Simulation summary

- surface reaction CH3CH2I_ads → C2H5_ads + I_ads on single-crystal Ni(111): harmonic transition-state theory on r2SCAN+rVV10//rev-vdW-DF2 (remark: the same calculation in rev-vdW-DF2 missed its lab check on barriers; only an estimate, as no saddle converged) log10 of the forward rate constant in s⁻¹ (200 °C) 9.0, log10 of the forward rate constant in s⁻¹ (300 °C) 9.6, log10 of the forward rate constant in s⁻¹ (400 °C) 10.1, log10 of the backward rate constant in s⁻¹ (300 °C, per site at unit coverages) -3.2, log10 of the reaction probability per collision from the gas (300 °C) 0.0